{"compound": "orthorhombic Mn5Ge2", "space_group": "Ibam", "system": "neutral Mn vacancy (V_Mn), 4a site (0, 0, 0.25), Mn-rich conditions", "method": "DFT-r2SCAN", "defect formation enthalpy ΔH_f [eV]": 0.56}
{"compound": "monoclinic Ba2MnO3", "space_group": "C2/c", "system": "neutral O vacancy (V_O), 4e site (0, 0.39, 0.25), under O-rich conditions", "method": "r2SCAN+U", "defect formation enthalpy ΔH_f [eV]": 5.21}
{"compound": "tetragonal LaIr2Zn2", "space_group": "P4/mmm", "system": "neutral La vacancy (V_La), La-rich limit", "method": "DFT-r2SCAN", "defect formation enthalpy ΔH_f [eV]": 5.29}
{"compound": "monoclinic Y6C3Te2", "space_group": "C2/m", "system": "neutral C vacancy (V_C), Wyckoff position 4g (0, 0.33, 0), C-rich limit", "method": "DFT-r2SCAN", "defect formation enthalpy ΔH_f [eV]": 1.94}
{"compound": "chalcopyrite ZnSiP2", "space_group": "I-42d", "system": "neutral Zn vacancy, Zn-rich", "method": "DFT-r2SCAN", "defect formation enthalpy ΔH_f [eV]": 3.59}
{"compound": "orthorhombic Sr2BN2Cl", "space_group": "Pnma", "system": "neutral Cl vacancy (V_Cl), Cl-rich limit", "method": "DFT-r2SCAN", "defect formation enthalpy ΔH_f [eV]": 4.89}
{"compound": "ScTi2N2", "space_group": "Immm", "system": "neutral Ti vacancy, Ti-rich", "method": "DFT-r2SCAN", "defect formation enthalpy ΔH_f [eV]": 3.50}
{"compound": "hexagonal SrZn5", "space_group": "P6/mmm", "system": "neutral Sr vacancy (V_Sr), Sr-rich limit", "method": "DFT-r2SCAN", "defect formation enthalpy ΔH_f [eV]": 2.26}